Sr₂SnTe₃ [P-3m1] (lattice parameters set to Ca₂SnTe₃ values) was studied in DFT-HSE06, where its C33 equals 76.23 GPa, its C44 equals 46.63 GPa, its Voigt-Reuss-Hill Poisson ratio ν_VRH equals 0.290, its polycrystalline longitudinal sound velocity equals 3.968 km s⁻¹, its transverse wave speed cT in a polycrystalline solid equals 2.158 km s⁻¹ and its elastic Debye temperature θD equals 224.2 K. Within DFT-r2SCAN, LaZnGe [P63/mmc] is found to have a C33 of 122.1 GPa, a C44 of 56.93 GPa, a Voigt-Reuss-Hill Poisson ratio ν_VRH of 0.198, a polycrystalline longitudinal sound velocity of 4.843 km s⁻¹, a transverse wave speed cT in a polycrystalline solid of 2.973 km s⁻¹ and an elastic Debye temperature θD of 342.8 K.